Computed values

At the r2SCAN level, Nb1 Sc5 Zn4 (P4/mmm) shows an elastic constant (C11) of 134 GPa, an elastic constant (C12) of 54.1 GPa, an elastic constant (C13) of 72.6 GPa, an elastic constant (C33) of 116 GPa, an elastic constant (C44) of 77.1 GPa and an elastic constant (C66) of 59.6 GPa. According to r2SCAN, Sc2NiP (P21/m) (remark: metallic, and in good metals electrons carry most of the heat) has a bulk over shear modulus of 1.64, a longitudinal sound speed of 6.78 km/s, a transverse sound speed of 3.93 km/s, a mean sound speed of 4.36 km/s, a Debye temperature of 507 K and a minimum lattice thermal conductivity of 1.2 W/(m K).